Formula	Method	d_min(B–Rh), adsorbate B to surface Rh [Å]	d_min(C–Rh), adsorbate C to surface Rh [Å]	d_min(O–Rh), adsorbate O to surface Rh [Å]	r(B–O) within the adsorbate [Å]	Maximum O–C bond distance in the adsorbate [Å]	r_max(C–C), adsorbate-internal bonds [Å]
BOC(CF3)(CHC(CF3)(O)) adsorbed on Rh(100)	rev-vdW-DF2	2.13	2.08	2.07	1.40	1.41	1.54